r²SCAN run on SnGeSi2Se8 [C2], neutral Se vacancy (site 3 of 4), 48-atom cell, from the pure elements finished: formation energy E_f = 1.68 eV
r²SCAN run on Sr4BiTe2Br [I4/mmm] finished: orientationally averaged effective hole mass (harmonic average) = 0.457 m_e
GGA-PBEsol run on SnCr₂Te₄ [I4₁/amd], neutral tin vacancy, calculated in a cell of 28 atoms (remark: doubtful: the moment doesn't fit the electron count, so bands are partly filled on this k-mesh) finished: M_tot per cell = 23.2 Bohr magnetons, maximum atom-resolved spin moment = 3.094 Bohr magnetons
r²SCAN+rVV10 run on GaNbO₄ [I4₁md], (110)-oriented surface, 9.3-Å-thick slab finished: surface energy per unit area = 1.20 J/m²
HSE12 run on MgZn4Se4Te [Imm2], (010) surface, 4.1 Å film finished: electron affinity = 2.94 eV
vdW-DF-cx run on NbVMo₆ [P4/mmm], tungsten substituting for molybdenum (site 2 of 3), 1/24 substitution finished: density of electronic states g(E) within roughly 0.4 eV on either side of the Fermi level = 0.554 states/eV per atom
r²SCAN run on Rb₂NaMnH₆ [P3̄m1], (112̄0)-oriented surface, 5.9-Å-thick slab (remark: doubtful: two programs disagree under PBEsol) finished: maximum atom-resolved spin moment = 1.703 Bohr magnetons
r²SCAN run on hexagonal CoS, (101̄0)-oriented surface, 8.6-Å-thick slab finished: surface energy per unit area = 0.71 J/m²
r²SCAN+rVV10+SOC run on TaMoB [Cmcm] finished: density of electronic states g(E) within roughly 0.2 eV on either side of the Fermi level = 0.305 states/eV per atom
SOGGA run on Ag2SnSbTe4 [P2/m], neutral Sn-on-Sb antisite, 32-atom cell finished: density of electronic states g(E) within roughly 0.4 eV on either side of the Fermi level = 0.354 states/eV per atom
HSE run on ordered Mg₀.₅Cd₀.₅S [R3m], (112̄0)-oriented surface, 4.1-Å-thick slab finished: theoretical band gap = 3.71 eV
optB88-vdW run on LuAlSi [Cmcm], (110)-oriented surface, 14.7-Å-thick slab finished: density of electronic states g(E) within roughly 0.2 eV on either side of the Fermi level = 0.417 states/eV per atom
HSEsol run on Zr2Mo3Ge4 [P21/c] finished: theoretical band gap = 0.00 eV
PET-MAD-S 1.6 (machine-learned potential) run on PdAuAgCu [P4mm] finished: formation enthalpy = -0.07 eV atom⁻¹
GGA-PBEsol run on Mg₆IrZn [I4/mmm], platinum substituting for iridium, doped with 20% platinum finished: density of electronic states g(E) within roughly 0.4 eV on either side of the Fermi level = 0.319 states/eV per atom
HSE run on Ta₂W₃ [R3̄m] (remark: doubtful: it includes the strain energy of another functional's geometry) finished: formation enthalpy = -0.12 eV atom⁻¹